Computed values

1. amorphous phase of InGaZnO4 (3 K/ps quench), In atom (bonded to 6 O; 3.88 Å from the defect) at an O vacancy holding two H (charge +2; as one H on metal and a hydroxyl; the missing O was bonded to 2 In and 1 Zn; nearest metals In at 2.1 Å, Zn at 2.1 Å, In at 2.2 Å, Ga at 2.9 Å and Zn at 3.4 Å): DFT (r2SCAN) (remark: not checked against measurements; a learned potential made the glass; without the cell's charged background, about 0.2 eV higher per unit of positive charge; with the core hole its sign may differ) initial-state In 1s binding-energy shift (relative to its element's mean in the defect-free film) -0.03 eV, initial-state In 1s binding-energy shift (relative to the same atom without the defect) 0.09 eV